DFT results

With PBEsol, we obtain for B20 MnSi ((110) plane strained biaxially by -1%) a DOS near E_F (about ±0.2 eV) of 0.712 states/eV per atom, a spin polarisation of the electronic states near the Fermi level of -29.72 %, a largest on-site spin moment of 0.914 μ_B, an E_strain of 3.559 meV atom⁻¹ and an average in-plane stress (tensile positive) of -4.926 GPa. In the lab, unstrained MnSi (B20, P213) shows an ordered moment of 0.4 μB (for Mn, approximate, low-temperature helical phase).
Calculations on Ir2MnSn4 (R-3m) (lattice parameters set to MnIr2Al4 values) with PBEsol yield a DOS near E_F (about ±0.2 eV) of 0.258 states/eV per atom, a G_Hill of 90.09 GPa, a VRH-averaged elastic modulus E of 251.6 GPa, a c11 of 526.4 GPa, a c12 of 342.9 GPa and a c13 of 338.5 GPa.